First-principles data

emplectite BiCuS2
functional: r²SCAN+rVV10
net magnetization: 0.00 μB/atom

BiRu2O7 in I212121
functional: r²SCAN
net magnetization: 0.00 μB/atom

NiBe3 in I4/mmm
functional: GGA-PBEsol
net magnetization: 0.00 μB/atom

Be2Si2AsP3 in C2
functional: HSE
net magnetization: 0.00 μB/atom

K2Hf3O6(O2) in C2/m
functional: HSE
net magnetization: 0.00 μB/atom

La2AgSi3 in P-6m2
functional: LDA
net magnetization: 0.00 μB/atom

TiPd5Hg2 in P4/mmm
functional: GGA-PBEsol
net magnetization: 0.00 μB/atom

AcAu5 in P6/mmm
functional: r²SCAN
net magnetization: 0.00 μB/atom

BiRh3O6 in C2/m
functional: r²SCAN
net magnetization: 0.00 μB/atom

Ca2(O2)F2 in C2/m
functional: r²SCAN+rVV10
net magnetization: 0.00 μB/atom

InMo3Te3 in P63/m
functional: r²SCAN
net magnetization: 0.00 μB/atom

TiRuP in P-62m
functional: r²SCAN+rVV10
net magnetization: 0.00 μB/atom

TaVSb4 in Cm
functional: r²SCAN
net magnetization: 0.00 μB/atom

AlB2 in I41/amd
functional: r²SCAN
net magnetization: 0.00 μB/atom

SrLa2O2(O2)2 in C2/m
functional: r²SCAN
net magnetization: 0.00 μB/atom

LiBaAs in P4/nmm
functional: rev-vdW-DF2
net magnetization: 0.00 μB/atom